Computed values

interstitial oxygen near the interface between amorphous HfO2 and the underlying amorphous InGaZn4O7, 0.5 Å into the amorphous InGaZn4O7 from interface 1, bonded to 1 Ga + 1 Hf + 1 O at charge 0, bonded to 1 Ga + 1 Hf + 2 Zn at charge -2 by HSE06 (remark: one site in one model; a metastable level; the glass itself may hold the carrier; this method missed its lab check; includes rebonding) => charge transition level above the a-InGaZn4O7 VBM for -1 → -2, at the fixed geometry of the initial charge state 3.30 eV, lattice relaxation energy following the vertical -1 → -2 transition 1.59 eV, charge transition level above the a-InGaZn4O7 VBM for -2 → -1, at the fixed geometry of the initial charge state 0.47 eV, lattice relaxation energy following the vertical -2 → -1 transition 1.24 eV, 1D configuration coordinate offset ΔQ, charge states -1/-2 7.4 amu^½ Å